Simulation summary

(110)-oriented tetragonal germanium phosphide surface, 10.0 Å thick film
functional: HISS
density of states within about 0.2 eV of the Fermi level: 0.282 states/eV per atom

(001)-oriented α-neptunium surface, 5.9 Å thick film
functional: DFT-r2SCAN
density of states within about 0.2 eV of the Fermi level: 2.291 states/eV per atom